Crystal  Symmetry  Functional  Remark  Result
HfSrSi3O9  P-6c2  r2SCAN  signs depend on the cell's orientation  electronic contribution to the electro-optic coefficient r22 -0.15 pm/V
P2TeS6  R3  r²SCAN and r²SCAN+rVV10  signs depend on the cell's orientation  electronic contribution to the electro-optic coefficient r33 -3.23 pm/V; electronic contribution to the electro-optic coefficient r22 2.00 pm/V; electronic contribution to the electro-optic coefficient r41 0.00 pm/V; electronic contribution to the electro-optic coefficient r51 -0.06 pm/V; electronic contribution to the electro-optic coefficient r11 -0.12 pm/V; electronic contribution to the electro-optic coefficient r13 -0.04 pm/V
Zn3TeS2  Cc  r2SCAN  signs depend on the cell's orientation  electronic contribution to the electro-optic coefficient r33 2.20 pm/V; electronic contribution to the electro-optic coefficient r11 -1.47 pm/V; electronic contribution to the electro-optic coefficient r62 1.55 pm/V; electronic contribution to the electro-optic coefficient r21 1.56 pm/V; electronic contribution to the electro-optic coefficient r42 -1.11 pm/V; electronic contribution to the electro-optic coefficient r51 -1.07 pm/V
rhombohedral Ca3SiO5  R3m  r2SCAN  signs depend on the cell's orientation  electronic contribution to the electro-optic coefficient r13 -0.09 pm/V; electronic contribution to the electro-optic coefficient r51 -0.09 pm/V; electronic contribution to the electro-optic coefficient r33 0.16 pm/V; electronic contribution to the electro-optic coefficient r22 0.11 pm/V
Mo2WTe6  P3m1  r²SCAN and r²SCAN+rVV10  signs depend on the cell's orientation  electronic contribution to the electro-optic coefficient r33 0.31 pm/V; electronic contribution to the electro-optic coefficient r22 0.09 pm/V; electronic contribution to the electro-optic coefficient r51 -0.04 pm/V; electronic contribution to the electro-optic coefficient r13 -0.01 pm/V
GaAgTeSe  I212121  r²SCAN and r²SCAN+rVV10  signs depend on the cell's orientation  electronic contribution to the electro-optic coefficient r41 -4.25 pm/V; electronic contribution to the electro-optic coefficient r52 -4.24 pm/V; electronic contribution to the electro-optic coefficient r63 -4.22 pm/V
MgS  R3m  r2SCAN  signs depend on the cell's orientation  electronic contribution to the electro-optic coefficient r33 0.17 pm/V; electronic contribution to the electro-optic coefficient r13 -0.20 pm/V; electronic contribution to the electro-optic coefficient r51 -0.20 pm/V; electronic contribution to the electro-optic coefficient r22 -0.17 pm/V
WSc2O6  P321  r2SCAN  signs depend on the cell's orientation  electronic contribution to the electro-optic coefficient r11 0.19 pm/V; electronic contribution to the electro-optic coefficient r41 0.00 pm/V
Tb3WO9B  P63  r2SCAN  signs depend on the cell's orientation  electronic contribution to the electro-optic coefficient r33 0.24 pm/V; electronic contribution to the electro-optic coefficient r13 -0.05 pm/V; electronic contribution to the electro-optic coefficient r41 0.00 pm/V; electronic contribution to the electro-optic coefficient r51 -0.05 pm/V
In2S3  Cmc21  r²SCAN and r²SCAN+rVV10  signs depend on the cell's orientation  electronic contribution to the electro-optic coefficient r23 0.97 pm/V; electronic contribution to the electro-optic coefficient r33 -0.67 pm/V; electronic contribution to the electro-optic coefficient r42 0.76 pm/V; electronic contribution to the electro-optic coefficient r51 0.05 pm/V; electronic contribution to the electro-optic coefficient r13 0.05 pm/V
SnZn2GeP4  I-4  r2SCAN  signs depend on the cell's orientation  electronic contribution to the electro-optic coefficient r63 2.94 pm/V; electronic contribution to the electro-optic coefficient r41 2.90 pm/V; electronic contribution to the electro-optic coefficient r51 0.44 pm/V; electronic contribution to the electro-optic coefficient r13 0.45 pm/V
gamma-PbGe4O9  -  r2SCAN  signs depend on the cell's orientation  electronic contribution to the electro-optic coefficient r22 0.13 pm/V; electronic contribution to the electro-optic coefficient r61 -0.20 pm/V; electronic contribution to the electro-optic coefficient r12 -0.20 pm/V; electronic contribution to the electro-optic coefficient r63 -0.22 pm/V; electronic contribution to the electro-optic coefficient r52 -0.22 pm/V; electronic contribution to the electro-optic coefficient r41 -0.20 pm/V
Sn2BeMgAs4  I-4  r²SCAN and r²SCAN+rVV10  signs depend on the cell's orientation  electronic contribution to the electro-optic coefficient r63 -2.40 pm/V; electronic contribution to the electro-optic coefficient r41 -2.41 pm/V; electronic contribution to the electro-optic coefficient r51 -1.13 pm/V; electronic contribution to the electro-optic coefficient r13 -1.13 pm/V
Al2InN3  Cmc21  r2SCAN  signs depend on the cell's orientation  electronic contribution to the electro-optic coefficient r33 -0.20 pm/V; electronic contribution to the electro-optic coefficient r13 0.12 pm/V; electronic contribution to the electro-optic coefficient r51 0.11 pm/V; electronic contribution to the electro-optic coefficient r23 -0.34 pm/V; electronic contribution to the electro-optic coefficient r42 -0.32 pm/V
Sn3Sr14As12  R3  r²SCAN and r²SCAN+rVV10  signs depend on the cell's orientation  electronic contribution to the electro-optic coefficient r33 0.57 pm/V; electronic contribution to the electro-optic coefficient r51 2.38 pm/V; electronic contribution to the electro-optic coefficient r22 1.24 pm/V; electronic contribution to the electro-optic coefficient r13 2.32 pm/V; electronic contribution to the electro-optic coefficient r11 0.41 pm/V; electronic contribution to the electro-optic coefficient r41 0.00 pm/V
CsVO2(SeO3)  P21  r2SCAN  signs depend on the cell's orientation  electronic contribution to the electro-optic coefficient r22 1.96 pm/V; electronic contribution to the electro-optic coefficient r43 0.49 pm/V; electronic contribution to the electro-optic coefficient r12 0.98 pm/V; electronic contribution to the electro-optic coefficient r32 0.47 pm/V; electronic contribution to the electro-optic coefficient r61 0.97 pm/V; electronic contribution to the electro-optic coefficient r41 -0.92 pm/V